formula  symmetry  method  remark  relative gain in the moments on expanding the lattice by 1% in volume [%]
praseodymium iron cobalt silicide (Pr2Fe3Co6Si9)  No. 139  DFT-PBEsol  4f moments left out  2.29
CePt2Si  Cmcm  DFT-r2SCAN  -  1.10
Ba2EuMoO6  Fm-3m  DFT-r2SCAN  -  0.01